compound; case; functional; remark; result
a-InGaZnO4 functionalized with OH at 6.9 groups/nm²; "Cl atom (in Cl4Ta; bonded to Ta) of reacted TaCl5 (split into Cl4Ta (on In and O) and Cl (on Ga)), adsorbate coverage of 0.86 per nm²"; HSE06 ΔSCF on r²SCAN+rVV10 geometries; "not checked against measurements; one small patch, and a learned potential made the glass; the surface is metastable, as it has a lower form; other products may be lower"; Cl 2p3/2 binding energy shift relative to the average over inequivalent Cl atoms bonded to Ta in gas-phase TaCl5 -2.95 eV
bare RuAl(110); Cl atom (bonded to Al and 2 Ru of the surface) of reacted HfCl4 (split into Cl3Hf (on Al and Ru) and Cl (on Al and Ru)), coverage 1.00 per nm²; r²SCAN ΔSCF on r²SCAN+rVV10 geometries; "not checked against measurements; other products may be lower"; "BE(Cl 2p3/2) + Φ(adsorbate-free surface) − BE(Cl 2p3/2, Cl bonded to Hf in HfCl4 gas) -2.55 eV; ΔBE_initial(Cl 2p3/2) vs. Cl bonded to Hf in HfCl4(g), with Φ of the adsorbate-free surface added 0.43 eV; final-state component ΔE_final of the Cl 2p3/2 shift from Cl bonded to Hf in HfCl4 gas, after addition of the work function of the surface without adsorbate -2.98 eV"
clean Rh(111); "Cl atom (in BCl2; bonded to B, and to Rh of the surface; one of 2 alike) of reacted BCl3 (split into BCl2 (on Rh) and Cl (on Rh)), adsorbate coverage of 1.01 per nm²"; RPBE ΔSCF on r²SCAN+rVV10 geometries; "not checked against measurements; other products may be lower"; BE(Cl 2p3/2) + Φ(adsorbate-free surface) − BE(Cl 2p3/2, Cl bonded to B in BCl3 gas) -2.95 eV
(101) surface of α-cristobalite SiO2 with a single-silanol density of 4.9 nm⁻²; "Cl atom (in CH3AlCl; bonded to Al; accepting an H bond from O) of the adsorbed product of the step O-H* + AlMe2Cl → O-AlMeCl* + CH4, adsorbate coverage of 0.61 per nm²"; r²SCAN ΔSCF on r²SCAN+rVV10 geometries; "not checked against measurements; the product may have lower forms"; "core-level Cl 2p3/2 binding-energy shift (relative to Cl bonded to Al in gaseous AlMe2Cl) -0.49 eV; initial-state part of the Cl 2p3/2 shift (relative to Cl bonded to Al in gaseous AlMe2Cl) 0.16 eV; final-state (screening) part of the Cl 2p3/2 shift (relative to Cl bonded to Al in gaseous AlMe2Cl) -0.65 eV"
Si(100)-(2×1), with one OH and one H on each dimer, and every OH on the same side of the row; "Cl atom (in Cl2Hf; bonded to Hf; one of 2 alike) of the adsorbed product of the step O-H* + O-HfCl3* → (O)2HfCl2* + HCl (earlier: HfCl4 binds at O-H and loses Cl as HCl), coverage 0.85 per nm²"; HSE06 ΔSCF on r²SCAN+rVV10 geometries; "not checked against measurements; the product may have lower forms"; chemical shift ΔEb of the chlorine 2p3/2 binding energy relative to chlorine bonded to hafnium in HfCl4 vapour -2.07 eV
bare CoSi2(111), ending in a Si-Co-Si trilayer; "Cl atom (in Cl3Ta; bonded to Ta) of reacted TaCl5 (split into Cl3Ta (on Co and Si), Cl (on Si) and Cl (on Co and Si)), coverage 0.91 per nm²"; PBEsol ΔSCF on r²SCAN+rVV10 geometries; "not checked against measurements; other products may be lower"; Cl 2p3/2 binding energy plus the adsorbate-free surface's work function, minus the mean 2p3/2 binding energy of the inequivalent Cl atoms bonded to Ta in gaseous TaCl5 -2.66 eV
clean Ir(111); Cl atom (bonded to 3 Ir of the surface) of the adsorbed product of the step BCl3 → BCl2* + Cl*, adsorbate coverage of 0.98 per nm²; RPBE ΔSCF on r²SCAN+rVV10 geometries; "not checked against measurements; the product may have lower forms"; BE(Cl 2p3/2) + Φ(adsorbate-free surface) − BE(Cl 2p3/2, Cl bonded to B in BCl3 gas) -2.59 eV
hydroxylated monoclinic HfO2(-111), with 2.3 terminal OH and 2.3 bridging OH per nm²; "Cl atom (bonded to Hf, and to Hf of the surface; accepting an H bond from O; one of 2 alike) of intact adsorbed HfCl4, coverage 0.76 per nm²"; HSE06 ΔSCF on r²SCAN+rVV10 geometries; "not checked against measurements; partly dissociated, with a bond stretched by over 18%; at best metastable, as a reacted form is lower; a bond of the surface opens"; chemical shift ΔEb of the chlorine 2p3/2 binding energy relative to chlorine bonded to hafnium in HfCl4 vapour -2.39 eV
Al2O3(0001) (α phase, clean surface); "Cl atom (bonded to Al of the surface; one of 3 alike) of reacted PCl3 (split into P (on O) and 3 × Cl (on Al)), adsorbate coverage of 0.73 per nm²"; PBEsol ΔSCF on r²SCAN+rVV10 geometries; "not checked against measurements; other products may be lower"; chemical shift ΔEb of the chlorine 2p3/2 binding energy relative to chlorine bonded to phosphorus in PCl3 vapour -2.91 eV
(0001) face of ruthenium with 25% of its hcp hollows filled by oxygen in a 2×2 superstructure; Cl atom (bonded to Ti) of intact adsorbed TiCl4, adsorbate coverage of 0.99 per nm²; PBEsol ΔSCF on r²SCAN+rVV10 geometries; "not checked against measurements; partly dissociated, with a bond stretched by over 18%; at best metastable, as a reacted form is lower; a bond of the surface opens"; BE(Cl 2p3/2) + Φ(adsorbate-free surface) − BE(Cl 2p3/2, Cl bonded to Ti in TiCl4 gas) -2.87 eV
AlN(10-10) with coadsorbed OH and H, one on each first-layer Al and N atom, respectively; "Cl atom (in ClMoO2; bonded to Mo) of the adsorbed product of the step O-H* + MoO2Cl2 → O-MoO2Cl* + HCl, adsorbate coverage of 1.08 per nm²"; PBEsol ΔSCF on r²SCAN+rVV10 geometries; "not checked against measurements; the surface is metastable, as it has a lower form; the product may have lower forms"; chemical shift ΔEb of the chlorine 2p3/2 binding energy relative to chlorine bonded to molybdenum in MoO2Cl2 vapour -2.66 eV
clean (110) surface of GaAs; "Cl atom (bonded to Hf, and to Ga of the surface; one of 2 alike) of intact adsorbed HfCl4, adsorbate coverage of 0.74 per nm²"; HSE06 ΔSCF on r²SCAN+rVV10 geometries; not checked against measurements; chemical shift ΔEb of the chlorine 2p3/2 binding energy relative to chlorine bonded to hafnium in HfCl4 vapour -2.18 eV
bare TiN(100); Cl atom (bonded to Si, and to Ti of the surface) of intact adsorbed SiMe3Cl, coverage 0.86 per nm²; RPBE ΔSCF on r²SCAN+rVV10 geometries; "not checked against measurements; at best metastable, as a reacted form is lower; the hole is probably overscreened in this small cell"; core-level Cl 2p3/2 binding-energy shift (relative to Cl bonded to Si in gaseous SiMe3Cl, after adding the adsorbate-free surface's work function) -1.37 eV
hydroxylated monoclinic ZrO2(-111), with 4.5 bridging OH per nm²; "Cl atom (in C3H7Cl2Si; bonded to Si, and to Zr of the surface; Cl-Si 2.25 Å, Cl-surface Zr 2.73 Å) of reacted Si(nPr)Cl3 (split into C3H7Cl2Si (on O and Zr) and Cl (on Zr)), coverage 0.75 per nm²"; HSE06 ΔSCF on r²SCAN+rVV10 geometries; "not checked against measurements; other products may be lower"; core-level Cl 2p3/2 binding-energy shift (relative to Cl bonded to Si in gaseous Si(nPr)Cl3) -2.24 eV
bare Co(0001); Cl atom (bonded to 3 Co of the surface) of reacted ClF3 (split into Cl (on Co) and 3 × F (on Co)), coverage 1.19 per nm²; PBEsol ΔSCF on r²SCAN+rVV10 geometries; "not checked against measurements; other products may be lower"; XPS chemical shift of Cl 2p3/2 vs. Cl bonded to 3 F in ClF3(g) (adsorbate-free surface work function added) -8.84 eV
bare (10-10)-oriented β-Si3N4 surface; "Cl atom (in Cl2Hf; bonded to Hf) of reacted HfCl4 (split into Cl2Hf (on N and Si) and 2 × Cl (on Si)), adsorbate coverage of 0.76 per nm²"; PBEsol ΔSCF on r²SCAN+rVV10 geometries; "not checked against measurements; other products may be lower"; chemical shift ΔEb of the chlorine 2p3/2 binding energy relative to chlorine bonded to hafnium in HfCl4 vapour -1.07 eV
bare W(110); "Cl atom (bonded to 3 W of the surface; one of 2 alike) of the adsorbed product of the step MoCl4* → MoCl3* + Cl* (earlier: MoCl5 dissociates at its bond to Cl), coverage 0.88 per nm²"; r²SCAN ΔSCF on r²SCAN+rVV10 geometries; "not checked against measurements; the product may have lower forms"; "BE(Cl 2p3/2) + Φ(adsorbate-free surface) − BE(Cl 2p3/2, Cl bonded to H in HCl gas) -3.00 eV; ΔBE_initial(Cl 2p3/2) vs. Cl bonded to H in HCl(g), with Φ of the adsorbate-free surface added 1.38 eV; final-state component ΔE_final of the Cl 2p3/2 shift from Cl bonded to H in HCl gas, after addition of the work function of the surface without adsorbate -4.38 eV"
clean Mo(110); Cl atom (bonded to Mo) of intact adsorbed MoCl5, adsorbate coverage of 0.89 per nm²; PBEsol ΔSCF on r²SCAN+rVV10 geometries; "not checked against measurements; may be in another magnetic state; at best metastable, as a reacted form is lower; a charge-transfer final state, so the main line may lie higher"; BE(Cl 2p3/2) + Φ(adsorbate-free surface) − BE(Cl 2p3/2, Cl bonded to H in HCl gas) -5.51 eV
clean Cu(111); "Cl atom (in Cl3MoO; bonded to Mo, and to 2 Cu of the surface) of reacted MoOCl4 (split into Cl3MoO (on Cu) and Cl (on Cu)), adsorbate coverage of 1.14 per nm²"; RPBE ΔSCF on r²SCAN+rVV10 geometries; "not checked against measurements; other products may be lower"; BE(Cl 2p3/2) + Φ(adsorbate-free surface) − BE(Cl 2p3/2, Cl bonded to Mo in MoOCl4 gas) -2.60 eV
bare NiSi(010), in the setting Pnma, whose b is the shortest axis; "Cl atom (bonded to Ta, and to Ni of the surface; Cl-Ta 2.39 Å, Cl-surface Ni 2.26 Å) of intact adsorbed TaCl5, coverage 0.89 per nm²"; PBEsol ΔSCF on r²SCAN+rVV10 geometries; "not checked against measurements; the thin slab distorts; the surface is metastable, as it has a lower form; at best metastable, as a reacted form is lower"; Cl 2p3/2 core-electron binding energy (CEBE) shift vs. isolated TaCl5 (Cl attached to Ta, 2.27 Å from the adjacent heavy atom), with the work function of the surface without adsorbate added -2.34 eV
clean Al(111); "Cl atom (in ClH2Si; bonded to Si, and to Al of the surface) of reacted SiH2Cl2 (split into ClH2Si (on Al) and Cl (on Al)), adsorbate coverage of 0.91 per nm²"; RPBE ΔSCF on r²SCAN+rVV10 geometries; "not checked against measurements; other products may be lower"; BE(Cl 2p3/2) + Φ(adsorbate-free surface) − BE(Cl 2p3/2, Cl bonded to Si in SiH2Cl2 gas) -3.06 eV